DFT results

Formula & Symmetry & System & Functional & Surface energy per unit area [J m-2] \\
\hline
AlGa₂N₃ (10-10) surface & P-3m1 & 7.7-Å-thick slab & PET-OMAD-S (machine-learned potential) & 3.09 \\